Compound & Space group & Method & Result \\
\hline
potassium aurate & C2/m & DFT-r2SCAN & electron band mass 0.90 m0 \\
lanthanum iridium cobalt oxide LaIrCoO6 & P312 & DFT-PBEsol & formation energy per atom -1.64 eV/atom \\